Crystal; Symmetry; Functional; Elastic Debye temperature θ_D [K]
Cs1 F7 Sc2; Cmmm; DFT (PBEsol); 437.6
AgCdBi; C2/m; DFT (PBEsol); 132.1
Ga1 Se2 Y3; Immm; DFT (PBEsol); 322.9
Al2 C1 O1; P4̄m2; DFT (PBEsol); 812.8
Au1 Cu1 Ga2 S4; I4̄; DFT (PBEsol); 268.9
Ga1 P1 Sc2; Cmcm; DFT (PBEsol); 435.4
As2 Ga5 P3; Imm2; GFN1-xTB (tight binding); 333.7
AlGa2N3; Imm2; PET-OMAD-S (machine-learned potential); 663.8
Ag4 Au2 Na1 Rb1 S4; C2/m; BLYP; 97.51
Mo1 Ta7; Cmmm; DFT (PBEsol); 264.4
Al2 Pt1 V1; P4/mmm; HSE06 hybrid DFT; 396.2
Y4InAl2N7; R3m; DFT (PBEsol); 553.9